When Sn substituting for Pt in L10 CoPt in P4/mmm (1 in 16) is calculated with r2SCAN, the DOS within ~0.4 eV of E_F is 0.782 states/eV per atom, the degree of spin polarisation around E_F is -64.63 %, the net spin magnetic moment per cell is 37.99 μB and the highest spin magnetic moment among all atomic sites is 2.175 μB.

We ran PBEsol on La3GdCd12 in P-6m2 and found that its DOS within ~0.4 eV of E_F is 0.828 states/eV per atom, its degree of spin polarisation around E_F is -20.15 %, its frequency of the highest optical mode at Γ in the computed cell is 145.4 cm-1, its highest spin magnetic moment among all atomic sites is 7.102 μB and its enthalpy of mixing ΔH_mix from the P63/mmc end members GdCd3 and LaCd3 is 5.115 meV atom⁻¹.

When Hf4Mn2Fe5Co in C2/m, monoclinic is calculated with r2SCAN, the DOS within ~0.4 eV of E_F is 0.474 states/eV per atom, the degree of spin polarisation around E_F is 4.94 % and the highest spin magnetic moment among all atomic sites is 2.888 μB.

When a neutral vacancy on the strontium sublattice (VSr) in SrPdP in P-6m2, hexagonal (24-atom host supercell) is calculated with r2SCAN, the DOS within ~0.4 eV of E_F is 0.537 states/eV per atom.